DFT results

At the GGA-PBEsol level, VWRu (P4/nmm) shows a mean density of states in a window of roughly ±0.2 eV centred on E_F of 0.714 states/eV per atom.

According to BEEF-vdW, the Bi2RhY(100) surface (#129) (9.0 Å thin film) has a mean density of states in a window of roughly ±0.2 eV centred on E_F of 0.473 states/eV per atom.

According to r2SCAN+SOC, AuLa2Si2Zn (#187) has a mean density of states in a window of roughly ±0.2 eV centred on E_F of 0.732 states/eV per atom.

At the GGA-PBEsol level, the InRuZr(010) surface (#63) (11.8 Å thin film) shows a mean density of states in a window of roughly ±0.2 eV centred on E_F of 0.822 states/eV per atom.

According to HSE, the (010) surface of Ba6IrO2 (C2/m) (6.5 Å film) has a mean density of states in a window of roughly ±0.2 eV centred on E_F of 0.511 states/eV per atom.

At the r²SCAN level, a (010)-oriented film of MgNi5 (~11 Å thick, outermost Ni replaced by Pd) shows a mean density of states in a window of roughly ±0.2 eV centred on E_F of 0.724 states/eV per atom, a spin polarization ratio near the Fermi energy of -47.41 % and a largest on-site spin moment of 0.701 μ_B.

At the r²SCAN level, the SiTiW(001) surface (#62) (8.0 Å thin film) shows a mean density of states in a window of roughly ±0.2 eV centred on E_F of 0.572 states/eV per atom.

At the GGA-PBEsol level, NTi2Zn (#194) shows a mean density of states in a window of roughly ±0.2 eV centred on E_F of 0.532 states/eV per atom.

At the GGA-PBEsol level, a (001) slab of FeAl (iron monoaluminide) (#74) (4.1 Å thin film) shows a mean density of states in a window of roughly ±0.2 eV centred on E_F of 1.106 states/eV per atom, a spin polarization ratio near the Fermi energy of -46.32 % and a largest on-site spin moment of 2.022 μ_B.

At the r²SCAN level, the HfS2Sn(10-10) surface (#166) (10.0 Å thin film) (remark: doubtful) shows a mean density of states in a window of roughly ±0.2 eV centred on E_F of 0.314 states/eV per atom.

According to MS-B86bl, the Al8Ga2V(001) surface (#2) (6.9 Å thin film) has a mean density of states in a window of roughly ±0.2 eV centred on E_F of 0.507 states/eV per atom.

According to GGA-PBEsol, the Ba3Cl2Sn(100) surface (#71) (9.5 Å thin film) has a mean density of states in a window of roughly ±0.2 eV centred on E_F of 0.268 states/eV per atom.